DFT-r2SCAN run on 2H-WSe2 in P63/mmc, Ta on W's site next to interstitial H, 2H polytype, at the measured lattice, charge 0, atom: Ta with 1 H at 1.98 Å, 6 Se at 2.55 to 2.59 Å and 2 W at 3.27 Å, part of the defect finished: Ta Bader charge q (ground state) = 1.57 e
HSE06-D3(BJ)//r2SCAN+rVV10 with a ωB97M-V cluster correction run on α-cristobalite SiO2(101) with 4.9 NH2 per nm², reaction N-H* + ZrCp(NMe2)3 → N-Zr(C5H5)(NMe2)2* + HNMe2 (first ligand exchange), 1.63 nm² cell (remark: not checked against measurements; the surface is metastable, as it has a lower form) finished: energy change on reactant adsorption (adsorbed minus separated) = -0.96 eV, ΔE_rxn (separated reactants → separated products) = -0.77 eV, ΔE_rxn from separated reactants to products still adsorbed on the surface = -1.11 eV, desorption energy E_des of the gaseous product = 0.34 eV
DFT-HSE06 run on V_O–H complex near the Ge(001)/GeO2 interface, a-GeO2 side of interface 1, d = 0.4 Å (remark: one site in one model; the passivant doesn't stay bonded at the defect; this method missed its lab check) finished: isotropic part of the 73Ge hyperfine tensor at the atom with the largest spin, charge state 0 = -227.9 MHz
LAK with a full core hole on r2SCAN geometries run on amorphous In-Ga-Zn oxide (In:Ga:Zn = 4:1:1), O atom (neighbours Zn at 2.02 Å (which has 4 O), In at 2.16 Å (5 O), In at 2.16 Å (6 O), In at 2.39 Å (7 O)), defect-free, quenched sample 6, 1 eV broadening, energy scale calibrated to ZnO's measured peak (remark: such values missed their lab check; a learned potential made the glass) finished: photon energy at which the O K-edge absorption cross section first reaches 0.25 Mb = 531.56 eV, center of mass of the O K-edge XAS spectrum between 528 and 548 eV = 537.99 eV, position of the 1st of 2 absorption peaks at the O K edge = 533.7 eV, O K-edge absorption peak energy (2nd of 2 peaks) = 537.3 eV
DD-RSH-CAM run on cubic Dy2O3 in Ia-3, Co_i (remark: a lower state may be missing; this method missed its lab check on levels) finished: ZPL (h⁺ capture at q = +1) = 4.58 eV, relaxation energy E_rel (hole capture, initial charge +1) = 1.23 eV, vertical emission energy for radiative hole capture by the +1 state = 3.35 eV, spectral width of the emission at room temperature (h⁺ capture, initial q = +1) = 0.69 eV
ωB97M-V/C-PCM//B3LYP-D4 run on the aqueous oxidation of the Si-H bond of Si(SiH3)2(OH)-H (a cluster model of silicon) by H2O2 with F⁻, 3 further explicit waters, etchant at 1 mol/L, its parts already together, multistep oxidation (remark: this method missed its lab check; the change with temperature is unreliable) finished: log10 of the per-bond transition state theory rate in s⁻¹ at 80 °C with 1 M preformed etchant complex = -1.9
DFT-PBEsol run on TiO2/SnO2 superlattice (rutile phase, (101) stacking), 1 and 3 cation planes in turn, stress-free, space group Pc, the ideal rutile cell's axes, single domain at 0 K and fixed strain (remark: the same calculation in r2SCAN+rVV10 missed its lab check; undoped rutile TiO2 comes out much too soft) finished: relative permittivity perpendicular to the layers, evaluated between ±1 MV/cm = 15.4, induced polarization perpendicular to the layers at E = 1 MV/cm = 1.27 μC/cm², out-of-plane ESD at 1 MV/cm = 0.63 J/cm³
r2SCAN+rVV10 run on monoclinic P21/c Hf0.75Zr0.25O2 with 12.5% cation-site Gd doping and 3.12% of O sites vacant for charge compensation, zero external stress, random alloy modelled by one Hf21Zr7Gd4O62 SQS finished: mean Bader net atomic charge on gadolinium = 2.20 e, mean Bader net atomic charge on hafnium = 2.72 e, mean Bader net atomic charge on zirconium = 2.67 e, mean Bader net atomic charge on oxygen = -1.36 e
r2SCAN+rVV10 run on a shorted capacitor of polar (Pca21) Hf0.5Zr0.5O2 (111) between Pt(111) electrodes, 6 cation planes thick, ordered alloy, fcc Pt strained to fit the film, abrupt single-domain model, polarization counted from cubic fluorite, with Y in place of all the outermost cations and 1/2 O removed for each outermost cation at its top interface, polarized away from the top interface, planes counted from the interface that the polarization points away from (remark: not checked against measurements) finished: layer-resolved out-of-plane cation–anion polar shift (cation layer 2) = 0.12 angstrom, layer-resolved out-of-plane cation–anion polar shift (cation layer 3) = 0.13 angstrom, layer-resolved out-of-plane cation–anion polar shift (cation layer 4) = 0.13 angstrom, layer-resolved out-of-plane cation–anion polar shift (cation layer 5) = 0.13 angstrom, layer-resolved out-of-plane cation–anion polar shift (cation layer 6) = 0.19 angstrom
r2SCAN ΔSCF run on hexagonal La2O3, Zr_La–O_i center, charge -1, atom: Zr with 5 O at 1.94 to 2.24 Å, part of the defect (remark: such values missed their lab check, which had only other elements) finished: ΔE_B(Zr 3d) relative to Zr_La (q = +1) = -0.84 eV, initial-state component of the Zr 3d XPS chemical shift, referenced to zirconium substituting for lanthanum in the +1 charge state = -1.02 eV, core-hole screening contribution to the Zr 3d binding-energy shift with respect to substitutional Zr_La with charge +1 = 0.18 eV
rev-vdW-DF2 run on bare tetragonal SrTiO3(001), SrO-ended, ordered monolayer of the carboxylic acid C5H10O2 (R-COOH → RCOO* + H*, R = butyl, H* on a surface anion), grafting density 4.95 molecules/nm², 3 per simulation cell (remark: not checked against measurements) finished: reaction energy per molecule relative to the uncoated surface and gas-phase molecules (negative = favorable) = -2.21 eV, area-normalized reaction energy with respect to the uncoated substrate and the vapor (negative values favorable) = -11.0 eV/nm²
PBEsol on HSE06 geometries run on diamond-cubic Ge, Co_i, at the measured lattice, charge +1, spin 1, about Td symmetry, nucleus: Ge with 4 Ge at 2.45 to 2.49 Å and 1 Co at 2.53 Å, 2.53 Å from the atom with the most spin, mean of 4 alike finished: integrated spin magnetization in the atom's Voronoi volume = 0.028 electrons
r2SCAN ΔSCF on r2SCAN+rVV10 geometries run on clean (111) surface of rhodium, F atom (bonded to 3 Rh of the surface; one of 2 alike) of the adsorbed product of the step WF5* → WF4* + F* (earlier: WF6 dissociates at its bond to F), adsorption density 1.01 nm⁻² (remark: its lab check passed, but had no case like this; the product may have lower forms) finished: E_B(F 1s) (E_F = 0, calibrated to one experimental line) = 682.65 eV
r2SCAN ΔSCF run on amorphous In-Ga-Zn oxide (In:Ga:Zn = 5:1:6), Zn atom (neighbours O at 1.97, 2.00 and 2.08 Å; H at 1.66 Å; nearest metal Zn at 3.00 Å; 1.66 Å from the defect) at an O vacancy holding one H (charge -1; as H on metal; the missing O was bonded to 1 In, 1 Ga and 2 Zn; nearest metals Ga at 1.5 Å, Zn at 1.9 Å, In at 2.0 Å, Zn at 2.7 Å and Zn at 2.8 Å) (remark: not checked against measurements; a learned potential made the glass; it may ionize in a larger cell; metals trap two of the electrons, and in HSE06 such forms are almost never as stable as charge +1; without the cell's charged background, about 0.2 eV higher per unit of positive charge) finished: core-electron binding energy shift ΔCEBE of Zn 2p from the Zn mean in the defect-free film = 0.10 eV
LAK on r2SCAN geometries run on amorphous Ga-Zn-O with Ga:Zn = 1:1, O atom (bonded to 2 Ga and 1 Zn; 3.69 Å from the defect) at interstitial H (charge -1; as H on metal; nearest metals Zn at 1.6 Å, Zn at 1.8 Å, Ga at 2.8 Å, Zn at 2.9 Å and Zn at 2.9 Å) (remark: such values missed their lab check; a learned potential made the glass; usually not the lowest form at this charge) finished: C_Q (e²qQ/h) of ¹⁷O = 3.73 MHz
DFT-r2SCAN run on sinoite (Si2N2O), diffusion of interstitial hafnium, path: the lowest for long-range travel along one line, charge +2 (remark: the supercell may bias an open shell's anisotropy; not checked against measurements) finished: activation energy for migration under hydrostatic strain, volume change -1.5% = 1.281 eV, activation energy for migration under hydrostatic strain, volume change +1.5% = 1.187 eV, hopping barrier for (001) biaxial strain of -2% = 1.433 eV, hopping barrier for (001) biaxial strain of +2% = 0.977 eV, migration barrier E_m, uniaxially stressed along [100] to -1% strain = 1.263 eV, migration barrier E_m, uniaxially stressed along [100] to +1% strain = 1.217 eV